Within DFT-PBEsol, As on a lattice site in diamond-cubic germanium (q = +1) (remark: the host's gap nearly or wholly closes in this functional) is found to have a stretching force constant between As and Ge (the 4 nearest Ge) of 5.2 eV/Å².